| Crystal | Symmetry | Functional | Volume [Å³/atom] |
|---|---|---|---|
| Ca4GeSi | Pmc21 | r2SCAN+rVV10 | 27 |
| Zr3Au4Sn4 | P-43m | DFT (r2SCAN) | 24 |
| Al5Ni2Co3 | R-3m | DFT (r2SCAN) | 12 |
| Li6LaYAs4 | P-3m1 | optB86b-vdW | 18 |